Calculations on the Ru-O pair (Ru on Cu's site and interstitial O) in CuAl2 (space group I4/mcm) (θ phase structure, 96-site supercell) with RPBE on rescaled r²SCAN geometries (remark: not checked against measurements) yield an E_b of the most stable configuration found (E_b > 0 for attraction) of 0.123 eV.

With DFT (PBEsol), we obtain for tetragonal (P42/nmc) HfO2 with Sc on 6.25% of the cation sites and Mo on 3.12% of the cation sites (stress-free, one quasi-random Hf29Sc2MoO64 cell) (remark: not checked against measurements) a shortest axis of the pseudocubic unit cell of 5.044 angstrom, an intermediate-length cell edge in the pseudocubic setting of 5.048 angstrom and a longest cell edge in the pseudocubic setting of 5.162 angstrom.

With RPBE-D3(0) on r²SCAN+rVV10 geometries, we obtain for a single N atom on suspended graphene containing a 21.8° pentagon-heptagon tilt grain boundary (remark: r2SCAN+rVV10 missed the one such barrier measured; bonds of the sheet break open; partly strain, at r2SCAN+rVV10's lattice constant) an E(TS) − E(sheet) − E(free atom) for passage through the sheet of -1.30 eV, an E_TS for penetration relative to ½ N2 of 3.73 eV and a relative energy of the penetration transition state, pristine-sheet adatom reference of -0.65 eV.

Calculations on an antiparallel bilayer of CdI2-type ZnBr2 on ZrSe2 in AbC AcB stacking (sites lettered from the bottom, anions in capitals, strained to a common lattice) with rev-vdW-DF2 with spin-orbit coupling (remark: not checked against measurements) yield a Γ-point valence band edge referenced to the upper vacuum level of -5.432 eV, a layer-resolved VBM weight (layer 1, numbered bottom to top) of 100 %, a layer-resolved VBM weight (layer 2, numbered bottom to top) of 0.00 %, a CBM energy at the M point referenced to the top-surface vacuum level of -5.206 eV, a fraction of the CBM state localized on layer 1 from the bottom of 99 % and a fraction of the CBM state localized on layer 2 from the bottom of 1 %.

With DFT (r2SCAN), we obtain for Ag migration by the vacancy mechanism in OsAl (space group Pm-3m) (on Os's site, paired with a vacancy of Os) a net atomic charge of Ag from Bader analysis, lowest-energy state of -0.96 e, a μ(Ag) in the lowest-energy state of 0 μB, a defect-induced volume change upon relaxation, lowest-energy state of 2.3 Å³, a shortest Ag–Al interatomic distance in the most stable configuration of 2.68 angstrom and a shortest Ag–Os interatomic distance in the most stable configuration of 2.96 angstrom.

With r²SCAN+rVV10, we obtain for the IrO2(110)-supported Mo_2 cluster (bare support) (lowest-energy structure lying parallel to the surface) (remark: may include a change of the surface itself; the thin slab distorts) a smallest Mo-Mo separation within the cluster of 2.62 angstrom, a d_min to surface O of 1.96 angstrom, a q_B(cluster) of 2.52 e, a m_s of the cluster (Hirshfeld, net) of 0.2 μB and an adhesion energy of the cluster to the support, without cluster relaxation energy (positive = attractive) of 9.31 eV.

Calculations on randomly placed Mg atoms on Ru sites in RuAl (space group Pm-3m) (2.8 per 100 lattice sites, or 6% of the Ru sites, atoms at rest, averaged over directions) with r²SCAN + Kubo-Greenwood on PBEsol geometries yield a residual (zero-temperature) resistivity of 23.2 μΩ·cm and a residual electrical resistivity normalized by defect concentration of 8.2 μΩ cm per % of sites.

With optB88-vdW//rev-vdW-DF2, we obtain for the reaction Mo(CO)4* → Mo(CO)3* + CO* on Mo/Si-terminated tetragonal MoSi2(110) (remark: this method puts whole depositions too far uphill; a ligand is bound by another atom than usual) a ΔE_rxn (species adsorbed separately) of -0.07 eV.

With PBEsol ΔSCF on r²SCAN geometries, we obtain for the Y-Mg pair (YTi–MgTi) in anatase (titanium(IV) oxide) (charge -1, atom: Y with 6 O at 2.12 to 2.27 Å, part of the defect) (remark: such values missed their lab check, which had only other elements) an Y 3d core-level binding energy shift relative to substitutional Y on the Ti site in charge state -1 of 0.71 eV.

Calculations on (CH3)2NNH2* → N(CH3)2* + NH2* on the Ru(0001) surface with 1.9 (Cp) nm⁻² preadsorbed (slab area 1.59 × 10⁻¹⁴ cm² per cell) with optB88-vdW//rev-vdW-DF2 (remark: the same calculation in rev-vdW-DF2 missed its lab check on clean surfaces' barriers) yield an E_a from the adsorbed reactant of 0.32 eV.

Calculations on the N-Sn pair (N_i–Sn_Hf) in monoclinic hafnium(IV) oxide (space group P21/c, no. 14) (charge +2, spin 1/2, about C1 symmetry, nucleus: Hf with 7 O at 2.02 to 2.24 Å and 1 N at 2.60 Å, 2.6 Å from the atom with the most spin) with PBEsol on HSE06 geometries yield a net spin within the atom's Voronoi cell of 0.004 electrons.

Calculations on iron-doped 2H-MoS2 (P63/mmc) at a doping level of 7.7×10²⁰ atoms/cm³ (4.17% Mo-site substitution) (bulk van der Waals crystal, ordered neutral dopants, lattice fixed at undoped-host r2SCAN+rVV10 values, mm2 (C2v) site, without spin-orbit coupling) with LAK on r²SCAN+rVV10 geometries (remark: not checked against measurements; another form is close in energy, and other methods may prefer it) yield a calculated band centre of the majority-spin Fe d impurity band in the band gap above the VBM of 0.65 eV, a calculated bottom of the majority-spin Fe d level in the gap, above the valence band edge of 0.49 eV, a calculated upper edge of the majority-spin iron d level in the band gap above the valence-band maximum of 0.80 eV, a filling fraction of the majority-spin Fe d state in the bandgap of 0.0 % and a Fe character of the majority spin in-gap Fe d level of 44 %.

With DFT (PBEsol), we obtain for the band of the scissor of SiH2 bonded to two Si (one mode per cell) at the reacting site after the step Si2H6(g) → Si2H5* + H* (at two neighbouring top atoms (bare Si and bare Si)) on otherwise H-saturated Si(111) surface (computational cell 1.2 nm² in area) (remark: not checked against measurements; the product may have lower forms; rough, from few k-points) an IR band intensity per simulation cell (sum over both field directions parallel to the surface) of 17 km/mol.

With LDA on r²SCAN+rVV10 geometries, we obtain for a short-circuited Ru(0001)/HfO2(111)/Ru(0001) capacitor with a polar Pca2_1 film (6 cation planes thick, hcp Ru strained to fit the film, abrupt single-domain model, polarization counted from cubic fluorite, with 1/2 O added and 1/2 H added for each outermost cation at its top interface, at the top electrode) (remark: the same calculation in r2SCAN+rVV10 missed its lab check; includes any change in the interface's bonding) an n-type SBH difference between polarization states (away from minus toward the electrode) of 0.16 eV.

With r²SCAN with HSE06 band edges, we obtain for Ca replacing Nb (CaNb) in ferroelectric lithium metaniobate (remark: a further charge may be stable) an upper limit of the stable charge-state range of 1 e and a minimum stable charge q_min of -3 e.

With harmonic transition-state theory on r²SCAN+rVV10//rev-vdW-DF2, we obtain for the reaction SiCl2OC(CH3)(CHC(CH3)(O))* → acac* + SiCl2* on Sc/Si-terminated ScSi(010) (axes c < a < b) (acac: acetylacetonate) (remark: the same calculation in rev-vdW-DF2 missed its lab check on barriers; the barrier may be too low, as DFT didn't follow the whole path) a base-10 logarithm of the forward reaction rate constant in s⁻¹ at 200 °C of 3.2, a base-10 logarithm of the forward reaction rate constant in s⁻¹ at 300 °C of 5.1, a base-10 logarithm of the forward reaction rate constant in s⁻¹ at 400 °C of 6.4 and a log10(k_rev/s⁻¹) at 300 °C, per site at unit coverages of 0.0.